{"compound": "Al2TiMgLa2", "space_group": "C2/m, No. 12", "method": "r²SCAN", "energy of formation [eV/atom]": -0.27}
{"compound": "CuMg2", "space_group": "P6222, No. 180", "method": "r²SCAN", "density [g/cm³]": 3.50, "energy above competing phases [meV/atom]": -32, "cohesive energy [eV/atom]": 2.53, "states at Fermi level [per eV per atom]": 0.32}
{"compound": "Fe3MgO6", "space_group": "R3, No. 146", "method": "r²SCAN", "net moment [μB/atom]": 0.40}
{"compound": "VAgNa4Cl8", "space_group": "Cmmm, No. 65", "method": "r²SCAN+rVV10", "remark": "the magnetic order is undecided", "net moment [μB/atom]": 0.00}
{"compound": "V3Nb2Si3B", "space_group": "Cmcm, No. 63", "method": "r²SCAN", "density [g/cm³]": 6.13, "energy above competing phases [meV/atom]": 5, "cohesive energy [eV/atom]": 5.95, "states at Fermi level [per eV per atom]": 0.53}
{"compound": "NaFe5O8", "space_group": "R3m", "method": "r²SCAN", "energy of formation [eV/atom]": -1.67}
{"compound": "magnesium hafnate", "space_group": "R3c, No. 161", "method": "r²SCAN0", "energy of formation [eV/atom]": -3.50}
{"compound": "BaCsAs2P5", "space_group": "P21, No. 4", "method": "GGA-PBEsol", "density [g/cm³]": 3.44}
{"compound": "AuRh5Sc2B2", "space_group": "P4/mmm, No. 123", "method": "r²SCAN", "net moment [μB/atom]": 0.00}
{"compound": "Cr5O12", "space_group": "R32, No. 155", "method": "r²SCAN+U", "largest atomic moment [μB]": 2.27, "magnetisation [T]": 0.00, "lead of parallel spins over the best other order [meV per magnetic atom]": -27}
{"compound": "Cs2Ni(PO4)(OH)", "space_group": "P21/m", "method": "r²SCAN", "calculated band gap [eV]": 2.76}
{"compound": "ReLaRa2O6", "space_group": "Fm-3m, No. 225", "method": "HSE", "calculated band gap [eV]": 1.21}
{"compound": "AgLiB2S4", "space_group": "F222, No. 22", "method": "TASK", "calculated excess of the least direct gap over the band gap in TASK [eV]": 0.00}
{"compound": "Mn2PdO4", "space_group": "P21/c", "method": "r²SCAN+rVV10", "net moment [μB/atom]": 0.00}
{"compound": "RaSrHf2O6", "space_group": "Cmmm", "method": "r²SCAN", "energy of formation [eV/atom]": -3.59}
{"compound": "SnPtEu", "space_group": "Pnma, No. 62", "method": "r²SCAN", "density [g/cm³]": 11.05, "energy above competing phases [meV/atom]": -78, "cohesive energy [eV/atom]": 4.73, "states at Fermi level [per eV per atom]": 0.68}
{"compound": "MnF", "space_group": "R-3m", "system": "double counting: following, kelvin: 600", "method": "PBEsol+DMFT at 600 K, paramagnetic", "paramagnet's gap by DMFT [eV]": 0.0, "paramagnet's largest lasting local moment along one axis by DMFT [μB]": 4.7, "largest instantaneous local moment along one axis by DMFT [μB]": 4.71}
{"compound": "InFe2O4", "space_group": "P1, No. 1", "method": "r²SCAN+U", "net moment [μB/atom]": 0.00}
{"compound": "NiCuTl2Cl6", "space_group": "Cmcm, No. 63", "method": "r²SCAN+U", "energy of formation [eV/atom]": -0.97}
{"compound": "Mo2CaO4", "space_group": "Fd-3m, No. 227", "method": "r²SCAN+U", "density [g/cm³]": 5.15}
{"compound": "In2Ba3S5Cl2", "space_group": "I4/mmm, No. 139", "method": "r²SCAN+rVV10", "volume [Å³/atom]": 27.8}
{"compound": "ScLiRb2Sb2", "space_group": "Ibam, No. 72", "method": "r²SCAN", "volume [Å³/atom]": 34.9}
{"compound": "Pa3NbS4", "space_group": "R-3m", "method": "r²SCAN", "volume [Å³/atom]": 19.7}
{"compound": "Os2OCl8", "space_group": "P-1, No. 2", "method": "r²SCAN+rVV10", "lead of parallel spins over the best other order [meV per magnetic atom]": -142}